Zr2Cu3 (#129)
functional: r2SCAN meta-GGA
mean imaginary dielectric constant ε₂ due to interband transitions at wavelengths of 800 to 2500 nm: 30

AgAu7Ga2Sb2 (#139)
functional: r2SCAN meta-GGA
mean imaginary dielectric constant ε₂ due to interband transitions at wavelengths of 800 to 2500 nm: 53

MgRuPtGa (Pmmm)
functional: r2SCAN meta-GGA
mean imaginary dielectric constant ε₂ due to interband transitions at wavelengths of 800 to 2500 nm: 22

Hf2Ru5GeB2 (P4/mbm)
functional: r2SCAN meta-GGA
mean imaginary dielectric constant ε₂ due to interband transitions at wavelengths of 800 to 2500 nm: 20

ScHf2Zr3 (P-62m)
functional: r2SCAN meta-GGA
mean imaginary dielectric constant ε₂ due to interband transitions at wavelengths of 800 to 2500 nm: 41

NiPt2Te6 (#12)
functional: r2SCAN+rVV10
mean imaginary dielectric constant ε₂ due to interband transitions at wavelengths of 800 to 2500 nm: 21

Au14InSn (P4/mmm)
functional: r2SCAN meta-GGA
mean imaginary dielectric constant ε₂ due to interband transitions at wavelengths of 800 to 2500 nm: 25

Nb2Co2Al (P4/mbm)
functional: r2SCAN meta-GGA
mean imaginary dielectric constant ε₂ due to interband transitions at wavelengths of 800 to 2500 nm: 43

Ta2WS6 (#12)
functional: r2SCAN+rVV10
mean imaginary dielectric constant ε₂ due to interband transitions at wavelengths of 800 to 2500 nm: 6.4

Mg2GaAs (Cm)
functional: r2SCAN meta-GGA
mean imaginary dielectric constant ε₂ due to interband transitions at wavelengths of 800 to 2500 nm: 7.5

LaPt3Cu2 (#191)
functional: r2SCAN meta-GGA
mean imaginary dielectric constant ε₂ due to interband transitions at wavelengths of 800 to 2500 nm: 31

La2RhTe (#166)
functional: r2SCAN+rVV10
mean imaginary dielectric constant ε₂ due to interband transitions at wavelengths of 800 to 2500 nm: 6.8